Simulation summary

A (110) slab of B2 ScPt was studied in r2SCAN+rVV10, where its work function equals 3.74 eV.
Within r2SCAN+rVV10, the (112) surface of Ni2B (I4/mcm) (no spin) is found to have a work function of 4.95 eV.
A (210) slab of BaCuSi (P213) was studied in r2SCAN, where its work function equals 2.96 eV.
Within PBE, the (001) surface of Pt2Zn (I4/mmm) is found to have a work function of 5.57 eV.